Calculated properties

PBE0-D3(BJ)//ωB97X-D3(BJ) run on gaseous OsOCl⁺, triplet, cation of: chlorooxoosmium (remark: the singlet is spin-contaminated, so the true gap may differ much; a ground state's spin is unsure) finished: Eel(S = 0) − Eel(S = 1) = 0.10 eV